Computed values

At the r2SCAN level, In2AlAs3 (indium aluminum arsenide) (space group C222, orthorhombic) (remark: doubtful: it includes the strain energy of another functional's geometry) shows an energy relative to the I-4m2 order of -4.512 meV/atom.
At the PBE level, YSc2InN4 (yttrium scandium indium nitride) (space group Cmme, orthorhombic) (remark: doubtful: it includes the strain energy of another functional's geometry) shows an energy relative to the I-4m2 order of -5.732 meV/atom.